{"compound": "Hf1 Pd1 Si1", "space_group": "Pnma", "system": "structure optimized with r2SCAN, axes chosen so that c > a > b", "method": "GGA-PBEsol", "remark": "its Fermi surface is small, so slight doping could change this greatly", "vF (Fermi-surface average) [×10⁵ m/s]": 3.60}
{"compound": "bimolecular gas-phase abstraction step H + WO₂Cl₂ → WO₂Cl + HCl", "method": "transition-state theory with Eckart tunneling on ωB97M-V//ωB97X-D3(BJ)", "remark": "not checked against measurements; strong spin-orbit coupling is left out", "log₁₀[k∞(100 °C)/(cm³ molec⁻¹ s⁻¹)]": -12.4, "log₁₀[k∞(200 °C)/(cm³ molec⁻¹ s⁻¹)]": -12.0, "log₁₀[k∞(300 °C)/(cm³ molec⁻¹ s⁻¹)]": -11.7, "log₁₀[k∞(400 °C)/(cm³ molec⁻¹ s⁻¹)]": -11.5}
{"compound": "suspended 6-cation-layer-thick TiO₂ membrane cut parallel to the (112) plane of anatase (I41/amd)", "system": "nothing adsorbed on either face", "method": "PBEsol on r²SCAN+rVV10 geometries", "remark": "not checked against measurements", "E_surf (mean of both faces) [J m⁻²]": 0.88, "abs. face-to-face vacuum-level offset [eV]": 0.01}
{"compound": "EtSH adsorbed on bare Si(100), with buckled dimers (p(2×2))", "system": "coverage 0.85 per nm², reacted: split into C2H5S (on Si) and H (on Si), 1 S-H bond opened", "method": "r²SCAN+rVV10", "remark": "this method missed its lab check; other products may be lower", "reaction energy for chemisorption from the gas, with reaction at the surface (negative = exothermic) [eV]": -2.79}
{"compound": "the reaction SiF3CH3* → CH3* + SiF3* on Si-terminated tetragonal MoSi2(112)", "method": "RPBE//rev-vdW-DF2", "remark": "the reactant is unbound in this method, so this means little", "Ea from the adsorbed reactant [eV]": 1.82}
{"compound": "CuAu-type In₀.₅Ga₀.₅As", "system": "complex formed by As-site C and H in an interstitial position, In and Ga in alternate (001) planes (the real alloy is mostly random), charge 0, atom: As with 2 Ga at 2.41 to 2.51 Å and 2 In at 2.65 to 2.66 Å, 3.4 Å from the defect", "method": "HSE06 ΔSCF on r²SCAN geometries", "remark": "such values missed their lab check; one k-point can split like atoms by about 0.3 eV", "As 3d core-electron binding energy shift (ΔCEBE) relative to the pristine lattice [eV]": 0.22}
{"compound": "free pair of neutral scandium and chromium atoms", "system": "lowest-energy electronic solution found, interaction potential in units of the bare nucleus–nucleus Coulomb energy", "method": "scalar-relativistic r²SCAN", "remark": "not checked against measurements", "screening function Φ(R = 1.8 Å)": -4.64e-05, "screening function Φ(R = 2 Å)": -0.000146}
{"compound": "gas-phase reaction WCl5(NH3) → WCl5 + NH3", "method": "ωB97M(2)//PBE0-D3(BJ)", "remark": "this method missed its lab check; spin-orbit coupling is treated only roughly", "BDE at 298 K [kJ mol⁻¹]": 117.0}
{"compound": "intermediate of the gas-phase ligand exchange Cu(hfac)(vtms) + AlH3 → CuH(vtms) + AlH2(hfac)", "system": "singlet, with both the old and the new bonds; hfac: hexafluoroacetylacetonate, vtms: vinyltrimethylsilane, SiC5H12", "method": "ωB97M-V//ωB97X-D3(BJ)", "remark": "not checked against measurements", "H_rel (298 K, separated reactants as zero) [kJ mol⁻¹]": -142.0}
{"compound": "boron-doped germanium (Fd-3m) with a substitutional dopant concentration of 2.0×10²⁰ cm⁻³ (0.463 at.%)", "system": "periodic dopants in the neutral charge state, undoped r2SCAN lattice vectors, spin-orbit effects omitted, bottom of the conduction band taken at L", "method": "r²SCAN", "remark": "not checked against measurements", "folding-corrected band slope dE/dk at the Fermi surface relative to the undoped band's": 0.99, "spectral weight retained by the unfolded band at EF [%]": 100, "B contribution to the band at the Fermi level [%]": 0.4, "percentage contribution of the replaced atom to the undoped band at the Fermi level [%]": 0.5}
{"compound": "gas-phase dissociative ionization e⁻ + IrMe(CO)3 → Ir(CO)3 + CH3⁺ + 2 e⁻", "method": "ωB97M-V//ωB97X-D3(BJ)", "remark": "not checked against measurements", "Eth (thermochemical, 0 K) [eV]": 12.60}
{"compound": "initially bare W(110), then modified (added Cl: 4.7 per nm²)", "system": "recoil ejection of Cl from the surface, kick along the outward normal to the Cl atom, which has 3 Cl-W bonds to the surface and is outermost, 0.85 nm² cell at 0 K, one trajectory after a recoil of 4.457 eV", "method": "r²SCAN molecular dynamics", "surface-normal KE of Cl (t = 10.52 fs) [eV]": 3.83, "surface-normal KE of Cl (t = 23.13 fs) [eV]": 2.79, "surface-normal KE of Cl (t = 38.07 fs) [eV]": 1.94, "surface-normal KE of Cl (t = 52.86 fs) [eV]": 1.40, "surface-normal KE of Cl (t = 73.99 fs) [eV]": 0.98, "surface-normal KE of Cl (t = 98.76 fs) [eV]": 0.75}
{"compound": "aqueous cleavage of the Si-O bond of Si(OH)-O at a corner of the cube Si8O12, whose other corners bear H (a cluster model of SiO2) by F⁻", "system": "3 extra explicit H2O, [etchant] = 1 M, associative pathway", "method": "LC-ωPBE-D3(BJ)/SMD//B3LYP-D4", "remark": "this method missed its lab check; the change with temperature is unreliable; B3LYP-D4 and ωB97M-V disagree, so the saddle may be misplaced", "per-bond log10 TST rate (rate in s⁻¹) for 1 M etchant at T = 80 °C": -6.2}
{"compound": "red copper oxide", "space_group": "Pn3̄m", "system": "Cu-site As, using elemental reference phases for the atomic chemical potentials", "method": "HSE", "remark": "not checked against measurements", "formation energy for EF in the middle of the band gap [eV]": 1.84, "most stable charge state with the Fermi level at midgap [e]": 0.00, "energy of formation for net charge +1 with the electron chemical potential at the VBM [eV]": 1.44, "energy of formation for net charge 0 with the electron chemical potential at the VBM [eV]": 1.84, "energy of formation for net charge -1 with the electron chemical potential at the VBM [eV]": 3.37, "energy of formation for net charge -2 with the electron chemical potential at the VBM [eV]": 5.17}
{"compound": "HF attack on a Si(OSiH₃)₃-OSiH₃ cluster representing SiO₂ with Si–O bond rupture in aqueous medium", "system": "3 extra explicit H2O, [etchant] = 1 M, associative pathway", "method": "ωB97M-V/C-PCM//B3LYP-D4", "remark": "this method missed its lab check; the change with temperature is unreliable", "per-bond log10 TST rate (rate in s⁻¹) for 1 M etchant at T = 80 °C": -0.5}
{"compound": "gas-phase ion-pair formation e⁻ + GaH2(OSiMe3) → GaH(OSiMe3)⁺ (rearranged) + H⁻ + e⁻", "method": "B2GP-PLYP-D3(BJ)//ωB97X-D3(BJ)", "remark": "not checked against measurements", "Eth (thermochemical, 0 K) [eV]": 9.56}
{"compound": "*BHCl → *BCl + *H over Rh(111)", "method": "r²SCAN+rVV10//rev-vdW-DF2", "remark": "not checked against measurements; the slab's lower magnetic state isn't used", "surface reaction energy ΔE, each adsorbate in its own cell [eV]": -0.99}
{"compound": "a-SiO₂ surface, OH coverage 4.1 nm⁻²", "system": "reaction O-H* + O-Hf(OMe)3* → (O)2Hf(OMe)2* + MeOH (later ligand exchange; following O-H* + Hf(OMe)4 → O-Hf(OMe)3* + MeOH; the grafted Hf is bonded to one O and two OH of the surface), 1.45 nm² supercell", "method": "HSE06-D3(BJ)//r²SCAN+rVV10", "remark": "r2SCAN+rVV10 missed its lab check on barriers; one patch of a glass that a learned potential made", "energy barrier [eV]": 0.20, "reverse barrier height with respect to the products in their adsorbed state [eV]": 0.33, "overall activation energy, largest rise from any state to a later one, with desorption included [eV]": 0.61}
{"compound": "OH⁻-mediated Si–Ge bond scission in the SiGe model cluster SiHF₂-GeH₃ in water", "system": "3 extra explicit H2O, [etchant] = 1 M, associative pathway", "method": "ωB97M-V/C-PCM//B3LYP-D4", "remark": "this method missed its lab check; rough, as its top isn't a saddle; ωB97M-V's barriers for Ge and SiGe are far above those from measured etch rates", "Gibbs free energy barrier at 25 °C (largest rise from the reactants or any preceding minimum) [kJ mol⁻¹]": 39.8, "per-bond log10 TST rate (rate in s⁻¹) for 1 M etchant at T = 25 °C": 5.8}
{"compound": "CsCl-type LuPd", "space_group": "Pm3̄m", "system": "monocrystalline, zero surface specularity, mean over crystallographic orientations", "method": "RPBE + a Boltzmann size-effect model", "remark": "not checked against measurements; its bulk resistivity comes from a calculation that missed its lab check", "line resistivity at 295 K (5 nm CD, aspect ratio 1) [μΩ-cm]": 25.9, "line resistivity at 295 K (10 nm CD, aspect ratio 1) [μΩ-cm]": 16.6, "line resistivity at 295 K (20 nm CD, aspect ratio 1) [μΩ-cm]": 12.0, "line resistivity at 295 K (50 nm CD, aspect ratio 1) [μΩ-cm]": 9.34}
{"compound": "HF-adsorbed hydroxylated hexagonal La₂O₃(0001) (5.0 HF nm⁻², rearranged OH termination)", "system": "reaction HF(g) → HF(surface, split or whole), 1.20 nm² supercell", "method": "RPBE//r²SCAN+rVV10", "remark": "not checked against measurements; a rebuilt layer, which a real surface needn't reach", "integral reaction energy at this coverage, averaged from zero coverage [eV]": -1.47, "mean energy change of the reaction on going from 3.3 nm⁻² to this coverage [eV]": -1.43}
{"compound": "monoclinic (P21/c) ZrO2 with Sr on 6.25% of the cation sites and compensating vacancies on 3.12% of the O sites", "system": "clamped to the polar phase's (001) plane at +2% biaxial strain, in its own lowest orientation, one quasi-random Zr30Sr2O62 cell", "method": "r²SCAN+rVV10", "remark": "not checked against measurements; the monoclinic phase is strongly distorted", "min(apc, bpc, cpc) [Å]": 5.168, "length of the middle pseudocubic axis [Å]": 5.172, "maximum pseudocubic lattice parameter [Å]": 5.399}
{"compound": "a-InGaZnO₄", "system": "O atom (of a hydroxyl; neighbours Ga at 1.92 Å (which has 5 O), Ga at 2.06 Å (5 O); H at 0.979 Å; 0.98 Å from the defect) at interstitial H (charge -1; as a hydroxyl; nearest metals Ga at 2.4 Å, Ga at 2.6 Å, Zn at 2.9 Å, In at 2.9 Å and Zn at 3.0 Å)", "method": "LAK on r²SCAN geometries", "remark": "such values missed their lab check; a learned potential made the glass; it may ionize in a larger cell; metals trap two of the electrons, and in HSE06 such forms are almost never as stable as charge +1; includes a lasting rearrangement of the glass", "¹⁷O quadrupole coupling constant (C_Q) [MHz]": 7.04, "EFG asymmetry parameter η": 0.81}
{"compound": "biaxially strained H-covered Si(001)-(2×1), ε = +3.0%", "system": "neutral As atom on Si's site, 2.51 nm² supercell", "method": "RPBE//r²SCAN+rVV10", "remark": "r2SCAN+rVV10 missed its lab check", "segregation energy from layer 9 to layer 6, negative if favorable [eV]": -0.01, "segregation energy from the ninth atomic layer to the top atomic layer, with that site's H gone to the gas as ½ H2 (negative if favourable) [eV]": -0.91}
{"compound": "bixbyite diindium trioxide", "system": "complex formed by O-site C and O-site N, ground-state configuration in each charge state", "method": "HSE", "remark": "not checked against measurements", "defect relaxation volume in charge state +3 at EF = E_VBM [Å^3]": 13.5, "relaxation volume at charge +3, Fermi level at the bottom of the conduction band [Å^3]": 31.3, "lower bound over defect orientations of the formation energy change per unit tensile biaxial strain in the (001) plane, charge +3, Fermi level at VBM [meV/%]": -155, "upper bound over defect orientations of the formation energy change per unit tensile biaxial strain in the (001) plane, charge +3, Fermi level at VBM [meV/%]": -139, "lowest slope of formation energy vs. tensile strain among defect orientations, uniaxial stress along [110], charge +3, Fermi level at the valence band maximum [meV/%]": -71, "maximum strain derivative of the defect formation energy over orientations, uniaxial tension along [110], charge state +3, Fermi level at the VBM [meV/%]": -30}
{"compound": "gaseous GeH3(OH)⁺", "system": "doublet, cation of: hydroxygermane", "method": "ωB97X-D3(BJ)", "shortest central atom–ligand distance d(Ge–H) [Å]": 1.516, "longest Ge–H distance from the central atom to a ligand [Å]": 1.617, "Ge–O distance [Å]": 1.825, "min ∠H-Ge-H [°]": 112, "maximum H-Ge-H angle [°]": 126, "smallest H–Ge–O valence angle [°]": 76}
{"compound": "amorphous In-Ga-Zn-O (In:Ga:Zn = 3:1:2)", "system": "In atom (bonded to 5 O at 2.07 to 2.26 Å), quenched structure 2, no defects", "method": "HSE06 on r²SCAN geometries", "remark": "such values missed their lab check, which had only other elements; a learned potential made the glass", "¹¹⁵In NMR quadrupolar coupling parameter C_Q [MHz]": 241}
{"compound": "Si0.5Ge0.5(100)-(2×1), with one H on each dimer atom versus amorphous SiO2 with 4.1 OH per nm²", "system": "initial uptake of Ge2H6 with no inhibitor, precursor pressure of 10 Pa", "method": "transition-state theory on r²SCAN+rVV10 (no better than guessing on published processes)", "remark": "this method missed its lab check on sticking probabilities; first steps on ideal surfaces, not a film's selectivity; one patch of a glass that a learned potential made; the slab has a lower form; this approach missed its lab check on selectivity", "log10 of the uptake rate on H-terminated SiGe over that on SiO2 (400 °C)": -2.5, "log10 of the uptake rate on H-terminated SiGe over that on SiO2 (500 °C)": -2.1, "log10 of the uptake rate on H-terminated SiGe over that on SiO2 (600 °C)": -1.8}
{"compound": "B1-structure Al₀.₈₃Sc₀.₁₇N with O at an anion-site fraction of 12.5% and charge-compensating cation vacancies at a cation-site fraction of 4.17%", "system": "unstressed, disorder represented by a single Al₃₈Sc₈N₄₂O₆ quasirandom cell", "method": "r²SCAN+rVV10", "remark": "not checked against measurements", "cell length a [Å]": 4.122}
{"compound": "baddeleyite-type hafnium(IV) oxide", "system": "N in an interstitial position, total spin moment of 0 μB in the +1 charge state and 1 μB in the 0 charge state, with a metastable structure in the +1 charge state", "method": "HSE", "remark": "a lower electronic state was found; such energies were too low in their lab check", "vertical optical transition energy for electron ionization at q = 0 [eV]": 5.42}
{"compound": "Ta-substituted SnO₂ (P42/mnm, 2.08% of the Sn sublattice, dopant concentration 5.7×10²⁰ cm⁻³)", "system": "neutral dopants arranged periodically, fixed undoped r2SCAN cell, without spin-orbit interaction", "method": "TASK on r²SCAN geometries", "remark": "not checked against measurements", "rigid-band Fermi level above the CBM of the pristine host at the same electron density [eV]": 0.827, "g(EF) of the undoped host in the rigid-band model at equal electron concentration [per eV per cm³]": 1.2e+21}
{"compound": "amorphous gallium zinc oxide with an atomic Ga:Zn ratio of 2:1", "system": "Ga atom (bonded to 4 O; 3.18 Å from the defect) at interstitial H (charge -1; as H on metal; nearest metals Ga at 1.6 Å, Zn at 1.8 Å, Ga at 2.9 Å, Ga at 3.2 Å and Zn at 3.2 Å)", "method": "HSE06 on r²SCAN geometries", "remark": "such values missed their lab check; a learned potential made the glass; usually not the lowest form at this charge; includes a lasting rearrangement of the glass", "⁷¹Ga quadrupole coupling C_Q (eQV_zz/h) [MHz]": 15.9}